First-principles data

tetragonal (P42/nmc) ZrO2 with Sr on 6.25% of the cation sites and Nb on 12.5% of the cation sites, stress-free, one quasi-random Zr26Nb4Sr2O64 cell; r2SCAN+rVV10 (remark: not checked against measurements; the tetragonal cell is distorted, and is tetragonal only on average); mean optical permittivity: 5.07
polar o-HfO2 co-doped with cation-site La (12.5%) and anion-site F (6.25%), zero pressure, one Hf28La4O60F4 SQS; r2SCAN (remark: not checked against measurements); mean optical permittivity: 4.55